Simulation summary

trigonal Pd2Au3CuSn6 in #164 was studied in r²SCAN, where its density of electronic states g(E) within roughly 0.4 eV on either side of the Fermi level equals 0.354 states/eV per atom.

Within rev-vdW-DF2, orthorhombic BiSbS2I2 in #31 is found to have an effective mass of electrons of 0.33 m_0.